CdZnCs4Sb2H2 (Pm) (+0.5% uniaxial strain along [001]) was studied in PBEsol+D3(BJ), where its theoretical electronic band gap equals 1.3 eV.
Within AM05, Pd8PtLi3 (R-3m) is found to have a theoretical electronic band gap of 0.0 eV.
Within PBEsol+D3(BJ), C34H16 (P21/c) (-0.75% biaxial strain in the (001) plane) is found to have a theoretical electronic band gap of 1.4 eV.
Ag2MgGeSe3Te (Cm) was studied in r²SCAN, where its theoretical electronic band gap equals 0.4 eV.
Within HISS, Ti2N2S (Cmc21) (+2% uniaxial strain along [001], other dimensions held) is found to have a theoretical electronic band gap of 2.5 eV.
AlCo3WMo2Ge2 (Pm) was studied in HSE03, where its theoretical electronic band gap equals 0.0 eV.
Within HSEsol, Cu2BaO2 (I41/amd) is found to have a theoretical electronic band gap of 2.6 eV.
Within N12-SX, a sheet of PbFI (+1% uniaxial strain in its plane, at right angles to a shortest lattice vector) is found to have a theoretical electronic band gap of 3.2 eV.
Within SCAN+rVV10, Mn2PbF6 (P-31m) (no spin) is found to have a theoretical electronic band gap of 0.0 eV.
In the lab, unstrained Cu3Pd (Fm-3m) shows a band gap of 0 eV (a metal, no gap). Within HSE06, Cu3Au-type Cu3Pd (+0.75% uniaxial strain along [110]) is found to have a theoretical electronic band gap of 0.0 eV.
CuCo7 (Fm-3m) (on the lattice of Pd7Cu) was studied in r²SCAN, where its theoretical electronic band gap equals 0.0 eV.
SiSn (P3m1) was studied in r²SCANh, where its theoretical electronic band gap equals 0.9 eV.
Bi2NaLiTe4 (Imma) (Imma order with 46% unlike pairs) was studied in evGW@r²SCAN, where its theoretical electronic band gap equals 1.9 eV.
Within TASK, Ca2In (Cmcm) is found to have a theoretical electronic band gap of 0.0 eV.
In the lab, unstrained ZrB12 (Fm-3m) shows a band gap of 0 eV (a metal, no gap). Within r²SCAN+rVV10, ZrB12 (Fm-3m) (-1.2% biaxial strain in the (111) plane) is found to have a theoretical electronic band gap of 0.0 eV.
Na3Sr3Sb2Bi (P-62m) was studied in optB88-vdW, where its theoretical electronic band gap equals 0.7 eV.